- Cu6S5Te (P3m1): revPBE density of states N(E) averaged over approximately EF ± 0.4 eV 0.824 states/eV per atom
- PbSn2C3 (P3m1), -3% uniaxial strain along [0001], other dimensions held: PBE calculated energy band gap 0.19 eV